Computed values

Compound	Symmetry	Functional	Result
Mo5Nb2Ti	Cm	MACE-MPA-0 (machine-learned potential)	average volume per atom 16.3 A^3/atom
ordered Hf0.5Ti0.5O2	Pmmn	DFT (r2SCAN)	theoretical direct gap E_g,dir 2.625 eV